Calculated properties

TiNiSi4 (Amm2) was studied in LDA, where its electronic density of states near the Fermi level (within about 0.2 eV) equals 0.557 states/eV per atom. GeC7 (P-43m) was studied in PBE, where its D_calc equals 4.478 g/cm³, its mean NN distance equals 1.658 Å, its a equals 3.873 Å and its mean bond length between the C site and its 4 nearest neighbours equals 1.661 Å. Within SevenNet-0 (machine-learned potential), NdAuPb (P63mc) is found to have an enthalpy of formation of -0.67 eV per atom. Within EAM (force field), Fe6PtCo (P4/mmm, No. 123) ((110) in-plane biaxial strain of -1.5%) is found to have an elastic strain energy of 3.342 meV per atom and a mean in-plane stress (negative in compression) of -3.052 GPa. SrIn2As2 (P63/mmc, No. 194) was studied in MACE-MPA-0 (machine-learned potential), where its average volume per atom equals 29.4 A^3/atom. Within PBEsol, Nb2Se3 (P21/m, No. 11) is found to have an electronic density of states near the Fermi level (within about 0.2 eV) of 0.510 states/eV per atom. Within PBE, MgV6As3P (P-6m2, No. 187) is found to have an enthalpy of formation of -0.53 eV per atom. beta-Si3N4 ((0001) in-plane biaxial strain of -1%) was studied in GFN1-xTB (tight binding), where its electron effective mass equals 1.30 m0. In the lab, Si3N4 (amorphous) shows an electron mass of 0.5 m_e (film, approximate value).